First-principles data

3C-SiC (F-43m), vacancy of Si next to interstitial H, 3C polytype, charge -1, spin 1, about C3v symmetry; PBEsol on HSE06 geometries; combined contribution of all carbon atoms to the net spin magnetisation: 1.81 electrons; combined contribution of all hydrogen atoms to the net spin magnetisation: 0.04 electrons; combined contribution of all silicon atoms to the net spin magnetisation: 0.15 electrons